Crystal & Symmetry & Case & observed & Theory & Remark & Result \\
\hline
B2 AlIr & Pm-3m, cubic & - & - & AM05 & doubtful & density of states within about 0.4 eV of the Fermi energy 0.255 states/eV per atom \\
PbSi2Ge3 & Pmn21 & - & - & DFT (r2SCAN) & doubtful: the gap is so narrow that the bands may be crossed or inverted & calculated electronic band gap 0.11 eV \\
Si2CGe & P63mc & P substituting for C, 1 in 8 & - & DFT (PBEsol) & doubtful & energy of substitution -0.64 eV \\
Ba2HfO6Ta & P4/mmm, tetragonal & - & - & DFT (PBE) & - & lattice parameter a 4.155 Å; c 8.320 Å \\
MnP-type nickel monosilicide(001) slab & - & film thickness 11.0 Å & NiSi (Pnma): work function = 4.7 eV & DFT (r2SCAN) & - & workfunction 4.48 eV \\
CaBi2 & Cmcm & - & - & PET-OMAD-S (machine-learned potential) & - & E_form -0.60 eV atom⁻¹ \\
Al3Cu(010) slab & R-3m, rhombohedral & film thickness 4.2 Å & - & DFT (PBEsol) & doubtful & density of states within about 0.2 eV of the Fermi energy 0.361 states/eV per atom \\
CsCl-type rhodium aluminide & - & - & - & DFT (LDA) & - & density of states within about 0.2 eV of the Fermi energy 0.289 states/eV per atom \\
zinc-blende gallium antimonide(110) slab & F-43m, cubic & film thickness 6.5 Å & work function = 4.76 eV (single crystal, (110) face, p-type) & DFT (PBEsol) & - & workfunction 4.64 eV \\
ordered In0.5Ga0.5S0.5Se0.5 & P3m1, trigonal & ultrathin sheet, 3L & - & PBE+D3(BJ) & doubtful & conduction band minimum below the vacuum level 4.75 eV \\
ordered In0.25Ga0.75P0.25As0.5Sb0.25 & Pm, monoclinic & - & - & DFT (PBEsol) & - & mean nearest-neighbour (NN) distance of gallium for a coordination number of 4 2.502 Å; mean nearest-neighbour (NN) distance of indium for a coordination number of 4 2.621 Å \\
ordered YSc0.5In0.5N2 & C2/m, monoclinic & - & - & DFT (PBEsol) & - & E_form -1.36 eV atom⁻¹ \\